Computed values

When an O atom (neighbours Ga at 1.88 Å (which has 4 O), Zn at 1.99 Å (4 O), Zn at 2.11 Å (4 O), In at 2.26 Å (5 O); 1.75 Å from the defect) at an O vacancy (charge +2; the missing O was bonded to 1 In and 2 Zn; nearest metals In at 2.2 Å, Zn at 2.4 Å, Zn at 2.5 Å, Ga at 2.7 Å and Ga at 2.8 Å) in amorphous InGaZnO4 (a-InGaZnO4) (broadened by 1 eV, energy scale aligned to the experimental peak of ZnO) is calculated with r2SCAN with a full core hole (remark: such values missed their lab check; a learned potential made the glass), the O K-edge absorption threshold (taken at a cross-section of 0.25 Mb) is 532.22 eV, the intensity-weighted mean energy of the O K-edge absorption (528–548 eV) is 538.56 eV, the energy of the 1st of 2 peaks in the oxygen K-edge X-ray absorption spectrum is 534.2 eV and the O K-edge photoabsorption peak location (no. 2 of 2) is 544.3 eV.